Calculated properties

crystal; symmetry; system; functional; remark; surface energy per unit area [J/m²]
Fe3PtPd2; Pmmm; (110) surface, 4.3 Å film; BEEF-vdW; doubtful: it includes the strain energy of another functional's geometry; 1.61
Ba₂Cu₄Zn₅(001); #12; d_slab = 12.4 Å; PET-OMat-S (machine-learned potential); -; 0.61